Simulation summary

Q: What does DFT-LDA give for ferroelectric orthorhombic (Pca2_1) Hf$_{0.5}$Zr$_{0.5}$O$_2$ with 3.12% uncompensated oxygen vacancies (per O site) ((111) film at 0% biaxial strain, one quasi-random Hf16Zr16O62 cell, lowest unconstrained path found for polarization reversal in 32 formula units) (remark: not checked against measurements; a path that begins at a vacancy wasn't tried)?
A: The polarization reversal barrier is 51.7 meV per formula unit.

Task: estimate the HSE06 on r2SCAN+rVV10 geometries result for Hf$_{0.5}$Zr$_{0.5}$O$_2$ in the polar orthorhombic Pca2_1 structure with Sr replacing 3.12% of the cations and O vacancies on 1.56% (compensating) and 1.56% (uncompensated) of the O sites (stress-free, one quasi-random Zr16Hf15SrO62 cell, uniform polarization reversal through the tetragonal structure) (remark: not checked against measurements).
Answer: polarization reversal barrier 51.1 meV per formula unit

Task: estimate the DFT-LDA result for wurtzite GaN co-doped with Mg (4.17% of cation sites) and Sn (4.17% of cation sites) (stress-free, one quasi-random Ga44Mg2Sn2N48 cell, lowest unconstrained path found for polarization reversal in 48 formula units) (remark: not checked against measurements).
Answer: polarization reversal barrier 114.1 meV per formula unit

Q: What does r2SCAN meta-GGA give for vacancy-compensated Ga-doped Pca2₁ ZrO$_2$, Ga on 6.25% of cation sites and vacancies on 1.56% of O sites ((001) film at +2% biaxial strain, one quasi-random Zr30Ga2O63 cell, uniform polarization reversal with oxygen crossing the cation planes, through Pbcm) (remark: not checked against measurements)?
A: The polarization reversal barrier is 169.9 meV per formula unit, the energy offset of the reversed-polarization state from the starting state, without dopant migration is 8.0 meV per formula unit and the P$_s$ along c (ΔP/2) is 76.9 μC/cm².

Task: estimate the HSE06 on r2SCAN+rVV10 geometries result for polar orthorhombic HfO$_2$ (space group Pca2_1) with 12.5% of the cations replaced by Gd and 6.25% of the anions replaced by F (stress-free, one quasi-random Hf28Gd4O60F4 cell, uniform polarization reversal through the tetragonal structure) (remark: not checked against measurements).
Answer: polarization reversal barrier 79.8 meV per formula unit

Q: What does HSE06 on r2SCAN+rVV10 geometries give for vacancy-compensated Er-doped Pca2₁ Hf$_{0.5}$Zr$_{0.5}$O$_2$, Er on 6.25% of cation sites and vacancies on 1.56% of O sites ((001) film at -2% biaxial strain, one quasi-random Hf15Zr15Er2O63 cell, uniform polarization reversal with oxygen crossing the cation planes, through Pbcm) (remark: not checked against measurements)?
A: The polarization reversal barrier is 157.4 meV per formula unit.

Task: estimate the r2SCAN+rVV10 result for wurtzite AlN co-doped with Mg (8.33% of cation sites) and Ti (8.33% of cation sites) ((0001) film at +1% biaxial strain, one quasi-random Al40Mg4Ti4N48 cell, lowest unconstrained path found for polarization reversal in 48 formula units) (remark: not checked against measurements).
Answer: polarization reversal barrier 76.5 meV per formula unit

Q: What does DFT-LDA give for wurtzite AlN co-doped with Zn (8.33% of cation sites) and Hf (8.33% of cation sites) ((0001) film at +2% biaxial strain, one quasi-random Al40Zn4Hf4N48 cell, uniform polarization reversal through the layered hexagonal structure) (remark: not checked against measurements)?
A: The polarization reversal barrier is 199.5 meV per formula unit, the energy offset of the reversed-polarization state from the starting state, without dopant migration is -1.2 meV per formula unit and the P$_s$ along c (ΔP/2) is 115.2 μC/cm².

Task: estimate the DFT-LDA result for polar orthorhombic (Pca21) Hf0.5Zr0.5O2 with Ba on 6.25% of the cation sites and Ta on 12.5% of the cation sites (stress-free, one quasi-random Hf13Zr13Ta4Ba2O64 cell, uniform polarization reversal with oxygen crossing the cation planes, through Pbcm) (remark: not checked against measurements).
Answer: polarization reversal barrier 87.8 meV per formula unit, energy offset of the reversed-polarization state from the starting state, without dopant migration 2.5 meV per formula unit and P$_s$ along c (ΔP/2) 62.8 μC/cm²

Q: What does HSE06 on r2SCAN+rVV10 geometries give for titanium-doped ZrO$_2$ in the polar Pca2_1 phase, Ti on 12.5% of cation sites ((111) film at -2% biaxial strain, one quasi-random Zr28Ti4O64 cell, lowest unconstrained path found for polarization reversal in 32 formula units) (remark: not checked against measurements)?
A: The polarization reversal barrier is 22.9 meV per formula unit.

Task: estimate the HSE06 on r2SCAN+rVV10 geometries result for wurtzite AlN with Li on 4.17% of the cation sites and P on 4.17% of the cation sites (stress-free, one quasi-random Al44Li2P2N48 cell, uniform polarization reversal through the layered hexagonal structure) (remark: not checked against measurements).
Answer: polarization reversal barrier 222.8 meV per formula unit

Q: What does DFT-LDA give for wurtzite AlN co-doped with Mg (25% of cation sites) and W (8.33% of cation sites) (stress-free, one quasi-random Al32Mg12W4N48 cell, lowest unconstrained path found for polarization reversal in 48 formula units) (remark: not checked against measurements)?
A: The polarization reversal barrier is 77.3 meV per formula unit.